First-principles data

1. tetragonal AgNbHf in P4/nmm: PBEsol lowest ω_opt(Γ) (< 0 if imaginary) 69.24 cm^-1
2. Ag3PS4 in Pmn21, Cr substituting for Ag (site 1 of 2), 1 in 12: PBEsol total spin moment m_s of the cell 5 Bohr magnetons, maximum local spin moment 3.581 Bohr magnetons
3. orthorhombic TaHf3SiC in Aem2: HISS DOS near E_F (about ±0.4 eV) 0.292 states/eV per atom
4. tetragonal InNb in I4/mmm, Tl-on-In substitution (Tl_In), sublattice concentration 1/12: r2SCAN (remark: doubtful: the cells may differ in a second way, such as a distortion that only some of them made, so their differences needn't come from the stated change) DOS near E_F (about ±0.4 eV) 0.579 states/eV per atom
5. α-cristobalite germanium dioxide, (001)-oriented surface, d_slab = 5.4 Å: r2SCAN E_vac − E_VBM 8.38 eV
6. Mg2Zn3S4Se in Imm2, (100) surface, 7.8 Å film: HSE06 calculated minimum direct band gap 3.525 eV
7. tetragonal Ag2Pd5Zr in I4/mmm, (100)-oriented surface, d_slab = 10.1 Å: HSE06 DOS near E_F (about ±0.2 eV) 0.185 states/eV per atom
8. rhombohedral W3Te4 in R-3: PBEsol bulk modulus 44 GPa